crystal; symmetry; system; functional; electronic density of states near the Fermi level (within about 0.2 eV) [states/eV per atom]; mean Fermi velocity ⟨v_F⟩ [10⁵ m/s]
ordered HgS0.5Te0.5; No. 166; constrained to the Pb2STe lattice; DFT-PBE; 0.687; 4.292